DFT results

Tb5Sb3 (P63/mcm); r2SCAN+rVV10; G-modulus: 42.6 GPa; E: 107 GPa; Poisson's coefficient ν: 0.26; density: 8.82 g cm⁻³; K: 73.7 GPa; universal anisotropy index A^U: 0.09
YMgFe (Cmcm); r2SCAN meta-GGA; maximum spin moment within an atomic sphere: 2.60 Bohr magnetons